DFT results

Within ωB97M-V/C-PCM//B3LYP-D4, the aqueous hydrolysis of the Si-N bond of Si(NHSiH3)2F-NHSiH3 (Si3N4 cluster model) assisted by ethylenediamine (EDA) (1 M etchant, 3 more waters treated explicitly, associative channel) (remark: this method missed its lab check) is found to have a G_rel of the reactant complex (RC) at 25 °C, with the infinitely separated reactants set to zero of 26.4 kJ/mol, a ΔG of TS1 for Si-O bond formation at 25 °C with respect to the separate reactants of 48.0 kJ/mol, a G_rel of the 1st intermediate (adduct, T = 25 °C, referenced to separated reactants) of 30.5 kJ/mol, a relative free energy at 25 °C of the adduct formed as the second intermediate, with the sum of the isolated reactants set to zero of 9.6 kJ/mol, a free energy of the H-transfer transition state TS3 relative to the isolated reactants at 25 °C of 39.4 kJ/mol and a relative Gibbs energy of intermediate 3 (adduct, 25 °C, separated reactants = 0) of 14.7 kJ/mol.
Within RPBE ΔSCF on r2SCAN+rVV10 geometries, a surface Ir atom (bonded to 2 H, O and 9 Ir, and to C of the adsorbate; 0.9 Å below the adsorbate-free surface's top heavy atom) beside reacted Ta(NMe2)5 (split into C10H28N5Ta (on Ir and O) and 2 × H (on Ir)) on Ir(111), with a quarter layer of O in fcc hollows (2×2) (coverage 0.98 per nm²) (remark: its lab check passed, but had no case like this; other products may be lower) is found to have a BE(Ir 4f7/2) relative to the Fermi edge with single-line experimental calibration of 60.80 eV and an Ir 4f7/2 relative binding energy (substrate line set to zero) of -0.01 eV.
Within r2SCAN on r2SCAN+rVV10 geometries, a Si atom (bonded to 2 C and 2 Cl) of intact adsorbed SiMe2Cl2 on bare Si(100) p(2×2) surface with tilted dimers (areal coverage of 0.85 per square nanometer) (remark: at best metastable, as a reacted form is lower) is found to have a ground-state q_Bader(Si) of 2.81 e.
ClF3 adsorbed on the clean m-ZrO2(-111) surface (coverage 0.75 per nm², reacted: split into FCl (on O and Zr) and 2 × F (on Zr), 2 Cl-F bonds opened) was studied in HSE06-D3//r2SCAN+rVV10 (remark: not checked against measurements; other products may be lower), where its energy of reactive adsorption from the gas phase, negative for exothermic adsorption equals -4.09 eV.
the gas-phase reaction In(dmap)3 + H2O → In(OH)(dmap)2 + Hdmap (dmap: 1-dimethylamino-2-propoxo) was studied in PBE0-D3(BJ), where its absolute wavenumber of the transition state's imaginary normal mode equals 682 1/cm, its TS O-H bond distance (cleaving bond) equals 1.203 Å, its TS In-O bond distance (cleaving bond) equals 2.374 Å, its length of the incipient O-H bond at the first-order saddle point equals 1.216 Å and its length of the incipient In-O bond at the first-order saddle point equals 2.245 Å.
gadolinium- and fluorine-doped TiO2 anatase (1 Gd in place of titanium and 1 F in place of oxygen in 8 formula units) (most stable configuration found, fully relaxed cell, Cm symmetry, parent anatase axes a ≤ b) was studied in PBEsol (remark: not checked against measurements; includes local shifts around the defects), where its mean Ti polar displacement ⟨ua⟩ equals 0.018 Å, its polar displacement parallel to b averaged over titanium sites equals 0.000 Å and its mean polar off-centring of titanium along the c axis equals 0.057 Å.
The etch step CH3F(g) → CH3 (on 1 O) + F (on 2 In) (CH3F breaking its C-F bond) on clean (111) face of In2O3 in the bixbyite structure (A_cell = 1.78 nm²) was studied in r2SCAN+rVV10 (remark: charges from the smooth valence density), where its Bader charge of the reacting In atom at the transition state equals 1.97 e, its Bader charge of the reacting O atom at the transition state equals -1.15 e, its Bader charge of the reacting C atom at the transition state equals 0.08 e and its Bader charge of the reacting F atom at the transition state equals -0.70 e.
Within r2SCAN+SOC, Ga2SrH2 (#164) (r2SCAN-optimized geometry) (remark: its Fermi surface is small, so slight doping could change this greatly) is found to have a (ρ₀λ)_a, constant mean free path of 169 ×10⁻¹⁶ Ω m², a ρ₀λ product along c (constant mean free path approximation) of 210 ×10⁻¹⁶ Ω m² and a ratio λ/⟨σ⟩ of mean free path to direction-averaged conductivity (constant λ) of 180 ×10⁻¹⁶ Ω m².
HF(ads) on Mo3Si(110) with Si termination was studied in detailed balance with unit sticking on r2SCAN+rVV10//rev-vdW-DF2 (remark: the same calculation in rev-vdW-DF2 missed its lab check on binding energies), where its log10 of the desorption rate constant in s⁻¹ at 200 °C equals 11.1, its log10 of the desorption rate constant in s⁻¹ at 300 °C equals 11.5 and its log10 of the desorption rate constant in s⁻¹ at 400 °C equals 11.8.
an O vacancy near the interface of monoclinic HfO2(001) on amorphous SiO2 (0.6 Å into the amorphous SiO2 from interface 2, at a site bonded to 1 Hf + 1 Si) was studied in r2SCAN (remark: one site in one model; not converged with the cell's size; the same calculation in HSE06 missed its lab check), where its effective electron correlation energy, U_eff, of the defect in charge state +1 equals -0.77 eV.
Within r2SCAN+rVV10, the reaction Ru(tmm)(CO)3 → Ru(tmm)(CO)2* + CO (Ru(tmm)(CO)3 = tricarbonyl(trimethylenemethane)ruthenium) at a full inhibitor layer of 1,2,4-triazole (bound by triazole + NH2* → C2H2N3* + NH3; 3.4 per nm²), less one molecule per cell, on a-Si3N4 slab terminated by NH2 (4.3 nm⁻²) and NH (4.3 nm⁻²) (in-plane cell area 1.16 nm²) (remark: one patch of a glass that a learned potential made; the slab has a lower form) is found to have a Bader charge of the reacting N atom at the transition state of -1.63 e, a Bader charge of the reacting Ru atom at the transition state of 0.81 e and a Bader charge of the reacting C atom at the transition state of 1.16 e.
Within PBEsol, magnesium-doped ZrO2, antipolar orthorhombic phase (Pbca), 3.12% of cation sites doped, 1.56% of oxygen sites vacant as compensation (in-plane cell vectors of the polar phase's (001) plane scaled by -2% biaxial strain, own orientation of lowest energy, one special quasi-random Zr31MgO63 cell) (remark: not checked against measurements) is found to have a pseudocubic short-axis length of 4.948 Å, an intermediate pseudocubic lattice constant of 5.143 Å and a longest edge of the pseudocubic cell of 5.251 Å.
Within HISS, the F_O defect in quartz (silicon(IV) oxide) (#154) (M_tot = 1 μ_B at q = 0, M_tot = 0 μ_B at q = -1, metastable state at q = -1) (remark: one charge is never the lowest (negative U); such values missed their lab check) is found to have a ΔE_rel at q = 0, initial geometry q = -1 of 1.68 eV, a Huang–Rhys factor in charge state 0, starting from the geometry of charge state -1 of 39, a 1D effective phonon energy ħΩ, charge 0, 0/-1 CCD of 37 meV, a ΔE_rel at q = -1, initial geometry q = 0 of 1.73 eV, a Huang–Rhys factor in charge state -1, starting from the geometry of charge state 0 of 37 and a 1D effective phonon energy ħΩ, charge -1, 0/-1 CCD of 40 meV.
Mn at the Mo/β-Si3N4 coincidence phase boundary, (110) plane of Mo against (0001) plane of β-Si3N4 (1 solute per 1.05 nm², 15:2 surface unit cell match, twist angle 19.5°, Si3N4 strain 3.6% and 1.5%) was studied in PBEsol (remark: not checked against measurements; an idealized interface, with no sites tried inside the Si3N4), where its segregation energy at the most stable site, relative to a substitutional site in bulk Mo (negative = favorable segregation) equals -0.68 eV.
the reaction Mo(PhMe)2(g) + 14 HCOOH(g) → Mo(s) + 28 CO(g) + 22 H2(g) was studied in r2SCAN+rVV10//rev-vdW-DF2 (remark: this method missed its lab check, putting depositions too far uphill), where its ΔE_elec of reaction equals 37.34 eV, its free energy of reaction, ΔGr, at 200 °C and a partial pressure of 1 bar for each gas equals 8.19 eV, its free energy of reaction, ΔGr, at 300 °C and a partial pressure of 1 bar for each gas equals 3.32 eV and its free energy of reaction, ΔGr, at 400 °C and a partial pressure of 1 bar for each gas equals -1.59 eV.
An O atom (bonded to H and C, and to Ru of the surface) of intact adsorbed MeOH on RuAl(110) (clean surface) (areal coverage of 1.00 per square nanometer) was studied in r2SCAN ΔSCF on r2SCAN+rVV10 geometries (remark: not checked against measurements), where its core-level O 1s binding-energy shift (relative to O bonded to H and C in gaseous MeOH, after adding the adsorbate-free surface's work function) equals -0.98 eV, its initial-state part of the O 1s shift (relative to O bonded to H and C in gaseous MeOH, after adding the adsorbate-free surface's work function) equals 2.25 eV and its final-state (screening) part of the O 1s shift (relative to O bonded to H and C in gaseous MeOH, after adding the adsorbate-free surface's work function) equals -3.23 eV.
Within r2SCAN, a freestanding 0.83-nm-thick (111)-oriented thin film of copper (#225) (thickness 4 ML, temperature 300 K, current direction [1-21]) (remark: not checked against measurements) is found to have a Sharvin conductance per unit width with EF shifted by -0.2 eV of 11.9 G₀/nm, a Sharvin conductance per unit width with EF shifted by -0.1 eV of 12.0 G₀/nm, a Sharvin conductance per unit width with EF shifted by +0.1 eV of 12.4 G₀/nm and a Sharvin conductance per unit width with EF shifted by +0.2 eV of 12.5 G₀/nm.
Within HSE06 on r2SCAN geometries, an O atom (bonded to 2 In and 1 Zn; 3.05 Å from the defect) at an O vacancy holding one H (charge +1; as H on metal; the missing O was bonded to 2 Ga and 1 Zn; nearest metals Ga at 1.7 Å, Zn at 1.8 Å, Ga at 2.1 Å, Zn at 3.6 Å and In at 3.6 Å) in amorphous InGaZnO4 cooled from the melt at 3 K/ps (remark: such values missed their lab check; a learned potential made the glass; includes a lasting rearrangement of the glass) is found to have a nuclear quadrupole coupling constant C_Q of ¹⁷O of 6.27 MHz.
An Al atom (bonded to 5 O at 1.81 to 2.02 Å; 3.9 Å into the amorphous Al2O3 from the electrode's outer plane) in a stack of Al2O3 (amorphous) between the (111) faces of two platinum electrodes was studied in LAK ΔSCF on r2SCAN geometries (remark: atoms' shifts narrowly missed their lab check; one small model of the interface; the oxide's binding energies are probably too high), where its Al 2p XPS peak position in binding energy (EF = 0, calibrated to one measured peak) equals 74.26 eV.
Within DD-PBE0 on HSE06 geometries, As on Si's site next to interstitial H in 4H-SiC (P63mc) (4H polytype, charge +1, spin 1/2, on the quasi-cubic site of Si, about Cs symmetry, nucleus: Si with 4 C at 1.87 to 1.88 Å and 1 H at 2.10 Å, 3.23 Å from the atom with the most spin, mean of 2 alike) (remark: this charge is never the stable one) is found to have an atomic spin population (Voronoi partitioning) of 0.010 electrons.
Within r2SCAN with half a core hole, an O atom (neighbours Zn at 1.91 Å (which has 4 O), Zn at 2.03 Å (5 O), In at 2.16 Å (6 O), Zn at 2.28 Å (5 O)) in amorphous indium gallium zinc oxide with an atomic ratio of In:Ga:Zn = 3:1:1 (quenched structure 1, no defects, broadening of 1 eV, energy axis shifted so the ZnO peak matches experiment) (remark: such values missed their lab check; a learned potential made the glass) is found to have a location of the 5th of 5 maxima in the O K-edge absorption cross-section of 545.8 eV.
rutile TiO2 with 2 Ga_Ti and 1 V_O per 8-f.u. cell (lowest-energy configuration found, (110) film epitaxially strained to IrO2, space group P1, axes of the ideal rutile cell with a ≤ b) was studied in LDA (remark: the same calculation in r2SCAN+rVV10 missed its lab check; for one orientation of the dopants; the cell is polar, so this may be a frozen ferroelectric's response; r2SCAN+rVV10 missed a lab check of how strain shifts anatase's soft mode; undoped rutile TiO2 comes out much too soft), where its frequency of the a-polarised soft phonon equals 94 1/cm, its wavenumber of the soft transverse optical phonon polarised along b equals 84 1/cm, its soft-mode frequency along the c axis equals 75 1/cm, its relative contribution of the soft mode to the lattice dielectric constant along a equals 0.12, its fraction of the b-axis ionic permittivity due to the soft mode equals 0.17 and its relative contribution of the soft mode to the lattice dielectric constant along c equals 0.24.
adsorbed HF on clean NiAl(110) (1.08 intact molecules per nm²) was studied in rev-vdW-DF2 (remark: the same calculation in r2SCAN+rVV10 missed its lab check), where its adsorption energy, negative when adsorption is favourable equals -0.23 eV.
Within PBEsol, a free-standing 1.76 nm thick (100) film of Pt (Fm-3m) (9 atomic layers, 300 K, current along [001]) (remark: not checked against measurements) is found to have a ballistic conductance per unit width of 37.9 G₀/nm, a conductance per unit cross-section in the ballistic limit of 1.67 ×10¹⁵ S/m², a ballistic conductance per area normalized to the bulk value of 0.762 and a bulk-normalized conductivity (CRTA, same τ as bulk) of 0.563.
thermal ALD of TaSi2 on Si-terminated TaSi2(10-12) from TaCl5, then SiH3CH3 (doses: 10 Pa for 2 s then 100 Pa for 10 s, with 5 s purges) was studied in a mean-field microkinetic model on rev-vdW-DF2 (worse than guessing on published processes) (remark: this model missed its lab check; some by-products' volatility is assumed; saturation is unsure, as dense layers rebuild the surface; self-limited growth, with solid C favoured), where its net Si deposition per ALD cycle at 400 °C equals 3.8 atoms/nm² and its net Ta deposition per ALD cycle at 400 °C equals 1.9 atoms/nm².
An O atom (neighbours Zn at 1.94 Å (which has 4 O), Zn at 1.97 Å (3 O), Zn at 2.07 Å (4 O), Zn at 2.17 Å (5 O); 2.73 Å from the defect) at an O vacancy (charge +2; the missing O was bonded to 1 In and 3 Zn; nearest metals Zn at 2.0 Å, Zn at 2.2 Å, In at 2.4 Å, Zn at 2.7 Å and Zn at 3.3 Å) in indium zinc oxide (amorphous, 1 In per 2 Zn) was studied in LAK on r2SCAN geometries (remark: such values missed their lab check; a learned potential made the glass; includes a lasting rearrangement of the glass; the sign means little, as η is near 1), where its nuclear quadrupole coupling constant C_Q of ¹⁷O equals -2.47 MHz and its η (EFG) equals 0.84.
the reaction Si(CH3)3(OC(CF3)(CHC(CF3)(O)))* → hfac* + Si(CH3)3* on Ru(0001) (hfac: hexafluoroacetylacetonate) was studied in rev-vdW-DF2 (remark: this method missed its lab check), where its reaction barrier measured from the adsorbed reactant equals 0.92 eV and its transition-state energy relative to the gas-phase reactant equals -1.87 eV.
Br⁺ fragment ion production via e⁻ + SeBr3 → SeBr2 + Br⁺ + 2e⁻ in the gas phase was studied in B2GP-PLYP-D3(BJ)//ωB97X-D3(BJ) (remark: not checked against measurements), where its Eth (thermochemical, 0 K) equals 12.38 eV.
Within B3LYP-D4/C-PCM, the fifth transition state in the aqueous cleavage of the Si-N bond of Si(NH2)2F-NHSiH3 (a cluster model of silicon nitride) by HF with H3PO4 (3 further explicit waters, etchant at 1 mol/L, its parts already together, associative path; at this point: Si-N breaks) is found to have an internuclear distance of the scissile Si–N bond to the leaving group of 3.012 Å and a magnitude of the imaginary wavenumber of 72 1/cm.
Within r2SCAN+SOC, InTaS2 (P63/mmc) (r2SCAN structure) (remark: without dispersion, so weakly bound layers or chains may lie too far apart) is found to have a (ρ₀λ)_a, constant mean free path of 17.7 ×10⁻¹⁶ Ω m², a ρ₀λ product along c (constant mean free path approximation) of 46.4 ×10⁻¹⁶ Ω m² and a ratio λ/⟨σ⟩ of mean free path to direction-averaged conductivity (constant λ) of 22.3 ×10⁻¹⁶ Ω m².
Within HSE06, the Cl dopant at the O site of amorphous In-Zn-O with cation ratio In:Zn = 2:1 (in place of an O atom that was bonded to four In atoms at 2.07, 2.15, 2.23 and 2.52 Å) (remark: a learned potential made the glass; not checked against measurements; one site in one model; includes a lasting rearrangement of the glass) is found to have a reaction energy for filling the oxygen vacancy with ½Cl2 (charge state 0 → +1, Fermi level at the CBM, negative if favorable) of -1.76 eV and a reaction energy for filling the oxygen vacancy with ½Cl2 (charge state +2 → +1, Fermi level at the CBM, negative if favorable) of -2.02 eV.
Within PBEsol on HSE06 geometries, the N_O-Zn_i complex in zinc monoxide (charge +2, spin 1/2, about C1 symmetry, nucleus: Zn with 3 O at 1.85 to 2.20 Å, 1 N at 1.97 Å and 2 Zn at 2.48 to 2.67 Å, 1.97 Å from the atom with the most spin) is found to have an atomic spin population (Voronoi partitioning) of 0.012 electrons.